First-principles data

## anatase TiO2, fluorine-aluminum pair (FO–AlTi), ground-state structure at each charge state q
DD-r²SCAN results
remark: not checked against measurements
lowest eigenvalue of the elastic dipole tensor in charge state 0 (positive for lattice expansion): -4.0 eV
intermediate eigenvalue of the elastic dipole tensor in charge state 0 (positive for lattice expansion): -3.2 eV
maximum eigenvalue of the elastic dipole tensor Pij for q = 0 (positive = expansive): -3.2 eV

## Ru, vacancy-germanium pair (VRu–GeRu), in the lowest-energy configuration along its migration path
r2SCAN results
remark: a rival form or path lies close; the same calculation in PBEsol missed its lab check
algebraically smallest eigenvalue of Pij, the elastic dipole tensor (positive if the crystal expands): -8.4 eV
P2, elastic dipole tensor eigenvalue with P1 ≤ P2 ≤ P3 (positive for expansion): -7.4 eV
maximum eigenvalue of the elastic dipole tensor Pij (positive = expansive): -3.9 eV

## HfO2 in Pca21, orthorhombic, hydrogen-aluminum pair (H_i–Al_Hf), ground-state structure at each charge state q
r2SCAN results
remark: not checked against measurements
lowest diagonal component of the elastic dipole tensor in its principal axes, for charge state -2 and a Fermi level at the valence band edge (positive if it swells the crystal): -3.9 eV
intermediate principal value of the elastic dipole tensor (positive = expansive) for charge state -2, Fermi level at the VBM: -0.4 eV
P1 in the -2 charge state for EF = Ev (elastic dipole principal values ordered P1 ≥ P2 ≥ P3, positive for dilatation of the crystal): 11.9 eV

## AlN, carbon replacing nitrogen (CN), ground-state structure at each charge state q
HSE06 results
remark: not checked against measurements
lowest eigenvalue of the elastic dipole tensor in charge state 0 (positive for lattice expansion): 0.9 eV
intermediate eigenvalue of the elastic dipole tensor in charge state 0 (positive for lattice expansion): 7.5 eV
maximum eigenvalue of the elastic dipole tensor Pij for q = 0 (positive = expansive): 7.6 eV

## C-type Y2O3, hydrogen-aluminum pair (H_i–Al_Y), ground-state structure at each charge state q
DD-r²SCAN results
remark: not checked against measurements
lowest diagonal component of the elastic dipole tensor in its principal axes, for charge state +1 and a Fermi level at the valence band edge (positive if it swells the crystal): -11.7 eV
intermediate principal value of the elastic dipole tensor (positive = expansive) for charge state +1, Fermi level at the VBM: -9.8 eV
P1 in the +1 charge state for EF = Ev (elastic dipole principal values ordered P1 ≥ P2 ≥ P3, positive for dilatation of the crystal): -1.8 eV

## bixbyite In2O3, osmium replacing indium (OsIn), ground-state structure at each charge state q
r2SCAN results
remark: the supercell may bias an open shell's anisotropy; not checked against measurements
lowest diagonal component of the elastic dipole tensor in its principal axes, for charge state +2 and a Fermi level at the valence band edge (positive if it swells the crystal): -4.0 eV
intermediate principal value of the elastic dipole tensor (positive = expansive) for charge state +2, Fermi level at the VBM: -4.0 eV
P1 in the +2 charge state for EF = Ev (elastic dipole principal values ordered P1 ≥ P2 ≥ P3, positive for dilatation of the crystal): -1.0 eV

## θ-CuAl2 in I4/mcm, Pt on Cu's site
RPBE results
remark: not checked against measurements
algebraically smallest eigenvalue of Pij, the elastic dipole tensor (positive if the crystal expands): 2.4 eV
P2, elastic dipole tensor eigenvalue with P1 ≤ P2 ≤ P3 (positive for expansion): 2.4 eV
maximum eigenvalue of the elastic dipole tensor Pij (positive = expansive): 3.8 eV

## hexagonal La2O3, nitrogen-nitrogen pair (NO–NO), ground-state structure at each charge state q
DD-r²SCAN results
remark: the supercell may bias an open shell's anisotropy; not checked against measurements
lowest diagonal component of the elastic dipole tensor in its principal axes, for charge state +2 and a Fermi level at the valence band edge (positive if it swells the crystal): 10.9 eV
intermediate principal value of the elastic dipole tensor (positive = expansive) for charge state +2, Fermi level at the VBM: 12.3 eV
P1 in the +2 charge state for EF = Ev (elastic dipole principal values ordered P1 ≥ P2 ≥ P3, positive for dilatation of the crystal): 13.4 eV

## InGaZnO4 in P2/m, Ta on Ga's site, with its cations ordered, in its lowest form at each charge
HSE06 results
remark: not checked against measurements
lowest diagonal component of the elastic dipole tensor in its principal axes, for charge state +2 and a Fermi level at the valence band edge (positive if it swells the crystal): 6.0 eV
intermediate principal value of the elastic dipole tensor (positive = expansive) for charge state +2, Fermi level at the VBM: 8.9 eV
P1 in the +2 charge state for EF = Ev (elastic dipole principal values ordered P1 ≥ P2 ≥ P3, positive for dilatation of the crystal): 19.2 eV

## low quartz (SiO2), carbon-boron pair (CO–BSi), ground-state structure at each charge state q
DD-r²SCAN results
remark: the supercell may bias an open shell's anisotropy; not checked against measurements
lowest diagonal component of the elastic dipole tensor in its principal axes, for charge state -1 and a Fermi level at the valence band edge (positive if it swells the crystal): -3.0 eV
intermediate principal value of the elastic dipole tensor (positive = expansive) for charge state -1, Fermi level at the VBM: -1.8 eV
P1 in the -1 charge state for EF = Ev (elastic dipole principal values ordered P1 ≥ P2 ≥ P3, positive for dilatation of the crystal): 3.5 eV

## zinc-blende ZnSe in F-43m, interstitial H next to interstitial H, in its lowest form at each charge
DD-r²SCAN results
remark: not checked against measurements
lowest eigenvalue of the elastic dipole tensor in charge state 0 (positive for lattice expansion): 2.4 eV
intermediate eigenvalue of the elastic dipole tensor in charge state 0 (positive for lattice expansion): 2.9 eV
maximum eigenvalue of the elastic dipole tensor Pij for q = 0 (positive = expansive): 2.9 eV

## rock-salt TiN in Fm-3m, Zr on Ti's site next to a vacancy of Ti, in the lowest form on its migration path
PBEsol results
remark: not checked against measurements
algebraically smallest eigenvalue of Pij, the elastic dipole tensor (positive if the crystal expands): 4.0 eV
P2, elastic dipole tensor eigenvalue with P1 ≤ P2 ≤ P3 (positive for expansion): 4.7 eV
maximum eigenvalue of the elastic dipole tensor Pij (positive = expansive): 6.0 eV

## rutile SnO2, hydrogen-gallium pair (H_i–Ga_Sn), ground-state structure at each charge state q
DD-r²SCAN results
remark: not checked against measurements
lowest eigenvalue of the elastic dipole tensor in charge state 0 (positive for lattice expansion): -9.2 eV
intermediate eigenvalue of the elastic dipole tensor in charge state 0 (positive for lattice expansion): -7.0 eV
maximum eigenvalue of the elastic dipole tensor Pij for q = 0 (positive = expansive): 4.3 eV

## θ-Al2O3 in C2/m, monoclinic, interstitial magnesium atom (Mg_i), in the lowest-energy configuration along its migration path
HSE06 results
remark: a rival form or path lies close; not checked against measurements
lowest diagonal component of the elastic dipole tensor in its principal axes, for charge state +2 and a Fermi level at the valence band edge (positive if it swells the crystal): 5.0 eV
intermediate principal value of the elastic dipole tensor (positive = expansive) for charge state +2, Fermi level at the VBM: 15.4 eV
P1 in the +2 charge state for EF = Ev (elastic dipole principal values ordered P1 ≥ P2 ≥ P3, positive for dilatation of the crystal): 23.0 eV

## GaN, hydrogen-boron pair (H_i–B_Ga), ground-state structure at each charge state q
r2SCAN results
remark: not checked against measurements
lowest diagonal component of the elastic dipole tensor in its principal axes, for charge state +1 and a Fermi level at the valence band edge (positive if it swells the crystal): -12.9 eV
intermediate principal value of the elastic dipole tensor (positive = expansive) for charge state +1, Fermi level at the VBM: -8.7 eV
P1 in the +1 charge state for EF = Ev (elastic dipole principal values ordered P1 ≥ P2 ≥ P3, positive for dilatation of the crystal): 5.6 eV

## 4H-SiC in P63mc, P on C's site next to interstitial N, in its lowest form at each charge
HSE06 results
remark: not checked against measurements
lowest eigenvalue of the elastic dipole tensor in charge state 0 (positive for lattice expansion): 19.3 eV
intermediate eigenvalue of the elastic dipole tensor in charge state 0 (positive for lattice expansion): 25.3 eV
maximum eigenvalue of the elastic dipole tensor Pij for q = 0 (positive = expansive): 48.4 eV

## zinc-blende Si0.5Ge0.5, interstitial fluorine atom (F_i), ordered alloy, lowest-energy configuration for each charge state
DD-r²SCAN results
remark: the same atoms are lower as another defect; not checked against measurements
lowest diagonal component of the elastic dipole tensor in its principal axes, for charge state +1 and a Fermi level at the valence band edge (positive if it swells the crystal): 4.3 eV
intermediate principal value of the elastic dipole tensor (positive = expansive) for charge state +1, Fermi level at the VBM: 4.3 eV
P1 in the +1 charge state for EF = Ev (elastic dipole principal values ordered P1 ≥ P2 ≥ P3, positive for dilatation of the crystal): 17.5 eV

## argutite (GeO2), zinc replacing germanium (ZnGe), ground-state structure at each charge state q
HSEsol results
remark: the supercell may bias an open shell's anisotropy; not checked against measurements
lowest diagonal component of the elastic dipole tensor in its principal axes, for charge state -1 and a Fermi level at the valence band edge (positive if it swells the crystal): 5.0 eV
intermediate principal value of the elastic dipole tensor (positive = expansive) for charge state -1, Fermi level at the VBM: 6.2 eV
P1 in the -1 charge state for EF = Ev (elastic dipole principal values ordered P1 ≥ P2 ≥ P3, positive for dilatation of the crystal): 13.0 eV

## MgO in Fm-3m, F on O's site next to N on O's site, in its lowest form at each charge
r2SCAN results
remark: the supercell may bias an open shell's anisotropy; not checked against measurements
lowest diagonal component of the elastic dipole tensor in its principal axes, for charge state +1 and a Fermi level at the valence band edge (positive if it swells the crystal): 3.0 eV
intermediate principal value of the elastic dipole tensor (positive = expansive) for charge state +1, Fermi level at the VBM: 5.0 eV
P1 in the +1 charge state for EF = Ev (elastic dipole principal values ordered P1 ≥ P2 ≥ P3, positive for dilatation of the crystal): 7.8 eV

## β-Ga2O3 in C2/m, monoclinic, iron replacing gallium (FeGa), ground-state structure at each charge state q
r2SCAN results
remark: the spin is unsure; the supercell may bias an open shell's anisotropy; not checked against measurements
lowest diagonal component of the elastic dipole tensor in its principal axes, for charge state +1 and a Fermi level at the valence band edge (positive if it swells the crystal): -3.4 eV
intermediate principal value of the elastic dipole tensor (positive = expansive) for charge state +1, Fermi level at the VBM: -2.3 eV
P1 in the +1 charge state for EF = Ev (elastic dipole principal values ordered P1 ≥ P2 ≥ P3, positive for dilatation of the crystal): 3.2 eV

## monoclinic ZrO2 in P21/c, monoclinic, hydrogen-magnesium pair (H_i–Mg_Zr), ground-state structure at each charge state q
DD-r²SCAN results
remark: the pair may not be bound; not checked against measurements
lowest diagonal component of the elastic dipole tensor in its principal axes, for charge state -3 and a Fermi level at the valence band edge (positive if it swells the crystal): -1.8 eV
intermediate principal value of the elastic dipole tensor (positive = expansive) for charge state -3, Fermi level at the VBM: 3.8 eV
P1 in the -3 charge state for EF = Ev (elastic dipole principal values ordered P1 ≥ P2 ≥ P3, positive for dilatation of the crystal): 17.8 eV

## ZnO, vacancy-copper pair (VZn–CuZn), ground-state structure at each charge state q
DD-r²SCAN results
remark: not checked against measurements
lowest eigenvalue of the elastic dipole tensor in charge state 0 (positive for lattice expansion): 0.5 eV
intermediate eigenvalue of the elastic dipole tensor in charge state 0 (positive for lattice expansion): 1.7 eV
maximum eigenvalue of the elastic dipole tensor Pij for q = 0 (positive = expansive): 3.5 eV

## diamond-cubic Ge in Fd-3m, Se on Ge's site next to a vacancy of Ge, in the lowest form on its migration path
r2SCAN results
remark: this method missed its lab check
lowest diagonal component of the elastic dipole tensor in its principal axes, for charge state -2 and a Fermi level at the valence band edge (positive if it swells the crystal): -5.7 eV
intermediate principal value of the elastic dipole tensor (positive = expansive) for charge state -2, Fermi level at the VBM: -5.7 eV
P1 in the -2 charge state for EF = Ev (elastic dipole principal values ordered P1 ≥ P2 ≥ P3, positive for dilatation of the crystal): -3.3 eV

## MnP-type NiSi in Pnma, Be on Ni's site
PBEsol results
remark: not checked against measurements
algebraically smallest eigenvalue of Pij, the elastic dipole tensor (positive if the crystal expands): -1.7 eV
P2, elastic dipole tensor eigenvalue with P1 ≤ P2 ≤ P3 (positive for expansion): 0.3 eV
maximum eigenvalue of the elastic dipole tensor Pij (positive = expansive): 2.0 eV